Computed values

PET-OMat-S (machine-learned potential) run on Ni₄AgZn₅ (P4/mmm), uniaxial strain ∥ [110]: +0.75% finished: atomic volume = 12.9 Å^3/atom
PBE+D3 run on LiAgF₂ (Pmn2₁) finished: atomic volume = 13.4 Å^3/atom
SevenNet-0+D3(BJ) (machine-learned potential) run on Pb2ZrGeO6 (Amm2), Amm2 order with 50% unlike pairs finished: atomic volume = 14.0 Å^3/atom
DFT (PBE) run on Pb₄Nb₂O₉ (P-3m1) finished: atomic volume = 16.4 Å^3/atom
DFT (PBEsol) run on CoCu (P2/m) finished: atomic volume = 10.9 Å^3/atom
DFT-LDA run on YLuAl₂O₆ (P-3m1) finished: atomic volume = 11.2 Å^3/atom
r2SCAN meta-GGA run on Mg₃FeSi₂O₈ (Pmc2₁), uniaxial strain ∥ [010]: +0.75% finished: atomic volume = 10.5 Å^3/atom
DFT-LDA run on Y₂InGaS₆ (P-6m2) finished: atomic volume = 22.7 Å^3/atom
GFN1-xTB (tight binding) run on WMoS₂Se₂ (P-3m1), uniaxial strain ∥ [1-100]: -0.5% (remark: doubtful: it relaxed to a cell whose proportions differ from the given one's by over 8%) finished: atomic volume = 18.2 Å^3/atom
PET-OMAD-S+D3(BJ) (machine-learned potential) run on YSc₄InN₆ (Cm), uniaxial strain ∥ [010]: -1.5% finished: atomic volume = 11.5 Å^3/atom
DFT (PBEsol) run on Ga₆Se₇ (P2₁/m) finished: atomic volume = 21.1 Å^3/atom
DFT (PBE) run on GaNbC₂ (P6₃mc) finished: atomic volume = 13.9 Å^3/atom